Calculations on a H–H defect pair (H_i–H_i) in baddeleyite-type HfO2 (total magnetic moment 0 μB for q = 0 and 1 μB for q = -1) with r2SCAN (remark: one charge is never the lowest (negative U); one charge would lose its carrier to a band; such values missed their lab check) yield a relaxation energy in charge state 0, from the equilibrium geometry of charge state -1 of 1.43 eV.
Calculations on Cl on C's site in 4H-SiC (P63mc) (on the hexagonal site of C, net spin 0 μB at charge +3 and 1 μB at charge +2, in a metastable form at charge +3) with DD-r2SCAN (remark: such values missed their lab check) yield a relaxation energy in charge state +3, from the equilibrium geometry of charge state +2 of 0.70 eV, a Huang–Rhys factor on the q = +3 potential energy surface, starting from the q = +2 structure of 13, an effective vibrational quantum ħΩ at charge +3 along the generalized coordinate Q between charge states +3 and +2 of 52 meV, a relaxation energy in charge state +2, from the equilibrium geometry of charge state +3 of 0.45 eV, a Huang–Rhys factor on the q = +2 potential energy surface, starting from the q = +3 structure of 8.1 and an effective vibrational quantum ħΩ at charge +2 along the generalized coordinate Q between charge states +3 and +2 of 49 meV.
Calculations on Nb on Si's site in alpha-quartz SiO2 (P3221) (net spin 2 μB at charge -1 and 1 μB at charge -2) with HSE06 (remark: a lower electronic state was found; from an extrapolated curve; such values missed their lab check) yield a relaxation energy in charge state -2, from the equilibrium geometry of charge state -1 of 3.09 eV.
With HSE06, we obtain for a Hf interstitial (Hf_i) in diamond cubic Si (total magnetic moment 3 μB for q = +1 and 2 μB for q = 0) (remark: the spin is unsure; such values missed their lab check) a relaxation energy in charge state +1, from the equilibrium geometry of charge state 0 of 0.06 eV, a Huang–Rhys factor on the q = +1 potential energy surface, starting from the q = 0 structure of 2.2, an effective vibrational quantum ħΩ at charge +1 along the generalized coordinate Q between charge states +1 and 0 of 28 meV, a relaxation energy in charge state 0, from the equilibrium geometry of charge state +1 of 0.05 eV, a Huang–Rhys factor on the q = 0 potential energy surface, starting from the q = +1 structure of 2.0 and an effective vibrational quantum ħΩ at charge 0 along the generalized coordinate Q between charge states +1 and 0 of 28 meV.
With HISS, we obtain for a Si–vacancy defect pair (Si_Ga–V_O) in InGaZnO4 (indium gallium zinc oxide) (P2/m) (no cation disorder, O site with first shell of 1 Ga + 3 In at mean distance 2.15 Å, net spin moment 0 μB in charge state +3 and 1 μB in charge state +2) (remark: one charge is never the lowest (negative U); the pair isn't bound at some charges; such values missed their lab check) a relaxation energy in charge state +3, from the equilibrium geometry of charge state +2 of 1.16 eV, a Huang–Rhys factor on the q = +3 potential energy surface, starting from the q = +2 structure of 55, an effective vibrational quantum ħΩ at charge +3 along the generalized coordinate Q between charge states +3 and +2 of 18 meV, an effective vibrational quantum ħΩ at charge +2 along the generalized coordinate Q between charge states +3 and +2 of 19 meV and a spectral width of the emission at T = 0 K (h⁺ capture, initial q = +2) of 0.43 eV.
Calculations on a Si self-interstitial (Si_i) in beta-N4Si3 (P6_3/m) (total magnetic moment 0 μB for q = -2 and 1 μB for q = -3) with HISS (remark: such values missed their lab check) yield a relaxation energy in charge state -2, from the equilibrium geometry of charge state -3 of 1.45 eV and a relaxation energy in charge state -3, from the equilibrium geometry of charge state -2 of 2.04 eV.